Computed values

Calculations on dissolved Pt in cubic ScAl (Pm3̄m, cubic) (Δμ_i ≤ 0 and vacancy E_f ≥ 0 as the only bounds on the rich limits, no limits from other compounds) with PBEsol on r²SCAN geometries (remark: the same calculation in r2SCAN missed its lab check; may not be converged with the cell's size; this route is in doubt) yield an equilibrium activation energy for diffusion by the Sc vacancy mechanism, relative to its most stable site (Sc-rich limit) of 3.79 eV and an equilibrium activation energy Q for diffusion via Sc vacancies in the Al-rich limit, measured from its lowest-energy site of 1.35 eV.
Calculations on a C atom (bonded to 3 H and Al) of intact adsorbed AlMeCl2 on clean TiN(100) surface (surface coverage 0.86 nm⁻²) with PBEsol ΔSCF on r²SCAN+rVV10 geometries (remark: not checked against measurements) yield a core-level C 1s binding-energy shift (relative to C bonded to 3 H and Al in gaseous AlMeCl2, after adding the adsorbate-free surface's work function) of -3.09 eV.
With HSE, we obtain for the vacancy–B complex (Va(Si)–B(Si)) in zincblende Si₀.₅Ge₀.₅ (F4̄3m, cubic) (atomically ordered alloy, net magnetization 0 μB/cell (q = +1), 1 μB/cell (q = 0)) (remark: the same atoms are lower as another defect) a (+/0) level relative to the valence band maximum of 0.14 eV and a (+/0) level's depth below the conduction band minimum of 0.95 eV.
With PBEsol on r²SCAN+rVV10 geometries, we obtain for (Sr, Ta) co-doped rutile TiO₂ with 1 Sr and 2 Ta on Ti sites in 16 formula units (minimum-energy configuration among those examined, no residual stress, sp. gr. P1, rutile parent-cell axes (a ≤ b)) (remark: not checked against measurements; the rutile cell can't hold a distortion that may lower it) a site-averaged aa component of the Sr Born effective charge tensor of 2.74 e, an average Born effective charge of Sr along the b axis of 2.82 e, a mean cc component of the Born effective charge tensor of Sr of 3.01 e, a site-averaged aa component of the Ti Born effective charge tensor of 5.90 e, an average Born effective charge of Ti along the b axis of 5.89 e and a mean cc component of the Born effective charge tensor of Ti of 7.12 e.
Calculations on an O atom (neighbours Zn at 1.93 Å (which has 3 O), Zn at 1.94 Å (4 O), Zn at 1.95 Å (4 O), Zn at 2.15 Å (4 O)) in amorphous Ga-Zn-O with Ga:Zn = 1:5 (quenched structure 5, no defects, broadening of 1 eV, energy axis shifted so the ZnO peak matches experiment) with LAK with a full core hole on r²SCAN geometries (remark: such values missed their lab check; a learned potential made the glass) yield an O K-edge XANES onset energy at σ = 0.25 Mb of 531.66 eV, an O K-edge XAS intensity-weighted average energy (IWAE, 528–548 eV) of 538.75 eV, an energy of the 1st of 3 peaks in the oxygen K-edge X-ray absorption spectrum of 534.0 eV, an O K-edge XAS peak position (peak 2 of 3) of 537.3 eV and an energy of the 3rd of 3 absorption maxima at the oxygen K edge of 542.9 eV.
Calculations on Mo substituting for Ni at the coincidence interface of NiAl(110) with Ru(0001) (one solute atom per 0.93 nm², matched at 8:15 surface cells, rotated by 30°, Ru strained by -0.2% and -2.2%) with r²SCAN (remark: not checked against measurements; an idealized interface, with no sites tried inside the Ru) yield a solute binding energy at the most stable site relative to a substitutional site in bulk NiAl, negative if bound of -0.71 eV.
Calculations on the H–vacancy complex (Hᵢ–Va(O)) in ferroelectric orthorhombic HfO₂ (charge -1, at a 4-fold site of O, C1 symmetry, local vibrational mode: the highest of 3) with HSE06 at r²SCAN's lattice yield a ν_harm of 1653 cm^-1.
With r²SCAN+rVV10, we obtain for a top Ga atom (originally bonded to 3 N and 3 F) carrying 2 hfac (the surface has 2 F fewer) on GaN (0001) slab carrying 0.75 F per top Ga (A = 1.40 nm² per surface cell) (remark: a state may be metastable; crowded by its periodic images; the polar slab has an unscreened field) a Bader partial charge on the gallium atom of 2.17 e, a Σq_Bader over the ligands of -1.33 e, an outward displacement Δz of the gallium atom of 2.78 Å, a d_min(Ga–surface) of 1.94 Å and a number of unbroken bonds between the Ga atom and the surface of 3.
Calculations on the reaction CoH(PF3)4* → CoH(PF3)3* + PF3* on Co/Si-terminated CoSi(100) precovered with 10.2 H per nm² (1.56 nm² cell) with rev-vdW-DF2 (remark: this method missed its lab check on clean surfaces' barriers; only an estimate, as no saddle converged) yield a reaction barrier measured from the adsorbed reactant of 2.16 eV and an energy of the activated complex relative to the reactant in the gas phase of 1.57 eV.
With rev-vdW-DF2//r²SCAN+rVV10, we obtain for the etch step (*Si)2(*SiH)Si(NH2) + HF(g) + HF(g) → (*Si)2SiF(NH2) + *SiH2 + HF(g) (HF breaking the Si-Si dimer bond, with a second HF as the proton's relay) on Si(100)-(2×1) fully covered by NH₂–Si–Si–H dimers, all oriented the same way within the row (1.18 nm² slab model) (remark: not checked against measurements) a coadsorption energy E_coads of both reactant molecules (negative = bound) of -1.64 eV, a reaction energy ΔE_r (free reactants → free products) of -1.32 eV, a reaction energy ΔE at the most favourable site found (isolated reactants to isolated products) of -1.40 eV, a final-state energy relative to the separated reactants (products still adsorbed) of -1.77 eV and an E_des of the gaseous product of 0.45 eV.
With HSE06 on r²SCAN+rVV10 geometries, we obtain for the NbOI₂-type phase of monolayer NbOI₂ (biaxial strain: +4%, polarization reversal: uniform, lattice: fixed) (remark: not checked against measurements; not at this method's own saddle) a barrier to ferroelectric switching of 240.47 meV per 8-atom cell.
With rev-vdW-DF2, we obtain for the band of the rock of SiH2 bonded to two O (mixed with the bend of OH bonded to Ga and Si; one mode per cell) at the reacting site after the step O-SiH2(NHtBu)* + H2O → O-SiH2(OH)* + tBuNH2 (earlier: SiH2(NHtBu)2 binds at O-H and loses NHtBu as tBuNH2) on amorphous InGaZnO₄ with a surface OH density of 6.9 nm⁻² (A_cell = 1.2 nm²) (remark: not checked against measurements; one small patch, and a learned potential made the glass; the product may have lower forms) an infrared intensity per cell for polarization perpendicular to the surface of 11 km/mol.
With r²SCAN+rVV10//rev-vdW-DF2, we obtain for WOCl₄ on the Si-terminated tetragonal WSi₂(112) surface at an initial H coverage of 7.2 atoms/nm² (lateral cell area: 1.24 nm²) (remark: the same calculation in rev-vdW-DF2 missed its lab check on clean surfaces; the layer rearranges into a higher form than its reference, and a lower one may exist; an adsorbed state may be short-lived) a change in adsorbate binding energy from the clean surface (positive = weakened, negative = strengthened) of 0.68 eV.
With r²SCAN+rVV10, we obtain for a ZrS₂/CuInP₂Se₆ heterostructure (monolayer on polar monolayer) (√3×√3 on 1×1, 30° twist, polar layer lattice-matched by strain, its polarization P directed away from ZrS₂, contact at its Cu-free surface) (remark: not checked against measurements) a valence band discontinuity (E_v of ZrS₂ minus E_v of the polar layer) of -0.820 eV, a ZrS₂ VB edge position relative to E_vac below the polar layer of -6.370 eV, a CB offset of ZrS₂ measured from the polar layer's CB edge of -0.741 eV and a vacuum-aligned CBM of ZrS₂ (vacuum reference below the polar layer) of -4.835 eV.
With HSE, we obtain for the vacancy–Ti complex (Va(Si)–Ti(Si)) in 4H-SiC (hexagonal and quasi-cubic Si sites, net spin 2 μB at charge 0 and 3 μB at charge -1, metastable configuration at charge 0) (remark: the same atoms are lower as another defect; may be a broken-symmetry spin state; the spin is unsure; the pair isn't bound at some charges; such values missed their lab check) an emission bandwidth at 0 K for electron capture by a center of charge 0 of 0.33 eV and a spectral width of the emission at T = 0 K (h⁺ capture, initial q = -1) of 0.33 eV.
Calculations on an ordered monolayer of the thiol C18H38S (R-SH → RS* + ½ H2, R = octadecyl) on bare WC(0001), ending in W (5.47 molecules/nm², 2 per cell) with rev-vdW-DF2 yield a n(gauche) for the tail bonds of 0 per cell, a mean number of surface anchoring bonds of 3 per molecule and a mean d(S_mol–W_surf) of 2.47 Å.
Calculations on the O–B complex (Oᵢ–B(Ge)) in diamond-cubic Ge (at the measured lattice, charge -1, C1 but nearly Cs symmetry, local vibrational mode: the 5th highest of 5) with r²SCAN yield a kinetic energy distribution (KED) fraction for one germanium atom 1.78 Å from the defect's oxygen of 0.20, a mode kinetic energy fraction on the defect O of 0.14, a squared amplitude of the normalized mass-weighted eigenvector on a Ge atom close to the defect of 0.14, a fraction of the mode's kinetic energy on a Ge atom 2.18 Å from the defect's B atom (larger fraction of 2 such atoms) of 0.07 and a kinetic energy fraction of the mode localized on the smaller contributor of the 2 Ge neighbors at 2.18 Å from the defect B of 0.07.
With ωB97M-V//ωB97X-D3(BJ), we obtain for gaseous Sc(OH)(OiPr)2 (name: hydroxodiisopropoxoscandium) an O 2p contribution to the hole orbital after ionisation without geometry relaxation of 70 %, a C 2p contribution to the hole orbital after ionisation without geometry relaxation of 14 %, a H 1s contribution to the hole orbital after ionisation without geometry relaxation of 11 % and an rms radius of the orbital vacated by ionization without geometry relaxation of 2.0 Å.
Calculations on the etch step Cl2(g) → Cl (on 1 La) + Cl (on 2 La and 1 O) (Cl2 breaking its Cl-Cl bond) on clean hexagonal La₂O₃(0001) (1.20 nm² slab model) with r²SCAN+rVV10 (remark: the molecule's bond ends only stretched, and its full parting wasn't followed) yield a zero-point vibrational energy (ZPVE) contribution to the reaction energy from isolated reactants to product of 0.04 eV.
Calculations on a lone W adatom at a step of Nb(110) whose edge runs along a close-packed row with r²SCAN+rVV10 (remark: this method missed its lab check on barriers; the adatom is metastable, as it's lower once it enters or rearranges the surface; the program warned about an electronic state; the slab's magnetism may be an artefact) yield an upper-terrace surface diffusion activation energy, hop mechanism of 0.490 eV, a step-edge crossing barrier for a downward hop, referenced to the adatom at the upper edge of 2.007 eV, an Ehrlich-Schwoebel (ES) barrier, hopping mechanism, as descent saddle minus terrace saddle of 1.307 eV, an exchange barrier for interlayer transport down the step, measured from the upper-edge site of 0.069 eV and an Ehrlich–Schwoebel barrier for exchange (step-descent saddle energy minus terrace saddle energy) of -0.631 eV.
With GGA-PBEsol, we obtain for lithium diffusion along the Σ5 (310)[001] symmetric tilt grain boundary in fcc rhodium (remark: the same calculation in r2SCAN missed its lab check) a substitutional Li energy relative to the most stable Li site there of 0.00 eV, a substitutional lithium–rhodium vacancy pair energy relative to the most stable lithium state there of 1.38 eV and a relative energy of the Li interstitial or interstitialcy, referenced to the most stable Li state there of 0.32 eV.
With r²SCAN+rVV10, we obtain for ZrO₂:(Ge,Ce) in the polar Pca2₁ phase, on 3.12% and 3.12% of cation sites respectively (fully relaxed, single Zr₃₀GeCeO₆₄ SQS) a ⟨ε^S⟩, static relative permittivity of 25.9, a low-frequency dielectric constant along [100], the long axis, at constant strain of 21.4, a strain-clamped static dielectric constant ε_bb of 27.6 and a static relative permittivity ε_r along the polar c-axis at constant strain of 28.7.
Calculations on the Y–Mg complex (Y(Ti)–Mg(Ti)) in anatase TiO₂ (I4₁/amd, tetragonal) (minimum-energy configuration at every charge state) with HSE (remark: the pair may not be bound; not checked against measurements) yield a lowest eigenvalue of the elastic dipole tensor in charge state -3, with the Fermi level at the VBM (positive for lattice expansion) of 20.1 eV, an intermediate principal double-force moment of the defect (elastic dipole, positive = expansive), charge -3, Fermi level at the top of the valence band of 32.8 eV and a highest elastic dipole principal value for the defect with charge -3, Fermi level at the top of the valence band (expansion positive) of 34.5 eV.
With rev-vdW-DF2, we obtain for an ordered monolayer of C6H6O (R-OH → RO* + H*, R = phenyl, H* on a surface anion) on bare tetragonal SrTiO3(001), TiO2-ended (4.95 molecules/nm², 3 per cell) (remark: this kind of calculation missed its lab check; such tilts were far too large) an average tail tilt angle from the surface normal of 22.7 deg.
Calculations on a single Ni adatom on Ag(111) under 3% of biaxial tension with RPBE (remark: the same calculation in r2SCAN+rVV10 missed its lab check on metal adatoms) yield an adsorption energy relative to the free atom (negative = bound) of -2.095 eV.
Calculations on the reaction Co(iPr-amd)2(g) + 2 SiH4(g) → CoSi2(s) + 2 HiPr-amd(g) + 3 H2(g) (HiPr-amd: N,N'-diisopropylacetamidine, iPr-amd: N,N'-diisopropylacetamidinate) with ωB97M(2) with measured sublimation enthalpies and rev-vdW-DF2's formation energy of the solid (remark: the same calculation in ωB97M-V missed its lab check) yield a ΔH_r at 298 K of -2.73 eV.
With DD-PBE0 on HSE06 geometries, we obtain for the Si–O complex (Si(Ga)–O(As)) in zincblende GaAs (charge +1, spin 1/2, about C1 symmetry, nucleus: Ga with 4 As at 2.45 to 2.46 Å, 4.08 Å from the atom with the most spin) (remark: this charge is never the stable one; the isotropic part lacks core polarization) a ⁶⁹Ga isotropic hyperfine coupling of 104 MHz and a b(⁶⁹Ga) (axial hf term, A∥ = a + 2b) of 4.98 MHz.
Calculations on the O interstitial at SiO₂/polar GaN interfaces (3.0 Å into the GaN from interface 1, the Ga face, (0001), of GaN against SiO2, bonded to 4 Ga at charge +2, bonded to 3 Ga + 1 N at charge 0) with HISS (remark: one site in one model; includes a wider rearrangement of the stack; the defect moves or rebonds away from this site; the same calculation in HSE06 missed its lab check) yield a (+2/+1) charge transition level above the VBM of GaN of 1.76 eV and a (+1/0) charge transition level above the VBM of GaN of 2.77 eV.
With HSE, we obtain for a regular Si-Si bond with added 2 H near the interface of SiO₂ on Si₀.₇₅Ge₀.₂₅(001) strained to Si (in the Si₀.₇₅Ge₀.₂₅, 1.5 Å away from interface 1) (remark: one site in one model; not checked against measurements) an E_bind(2 H) referenced to free atoms, positive for binding, q = +2 for both initial and final states of 4.18 eV.
Calculations on amorphous Ga-Zn-O with Ga:Zn = 1:2 (free of defects) with LAK ΔSCF on r²SCAN geometries (remark: such values missed their lab check; a learned potential made the glass) yield a Δ⟨BE(O 1s) − BE(Zn 2p)⟩ vs crystalline ZnO, max over 7 quenched samples of -0.06 eV and a 1σ scatter of the shift in mean BE(O 1s) − mean BE(Zn 2p) over 7 quenched structures of 0.1 eV.
Calculations on H interstitial near the amorphous Y₂O₃/amorphous SiO₂ interface (a-Y₂O₃, 5.6 Å from interface 2, bonding 1 O + 1 Y (charge +1) / 4 Y (charge -2)) with r²SCAN (remark: one site in one model; shallow levels aren't counted; its depth differs with its charge) yield a stable defect charge at E_F − E_V = 0, with E_V that of a-Y₂O₃ of 1 e and a stable charge state with the Fermi level at the conduction band minimum of a-Y₂O₃ of -1 e.
Calculations on BaTiO3 (P4mm) (tetragonal perovskite structure, in tension along [111], other stresses relaxed) with r²SCAN (remark: in r2SCAN the structure is unstable, or nearly so, even before it's strained; the structure may change to another form before the highest stress) yield a lateral strain normal to both the tensile axis and [11̄0] at 15% elongation of -4.9 % and a lateral strain normal to both the tensile axis and [11̄0] at 17.5% elongation of -5.7 %.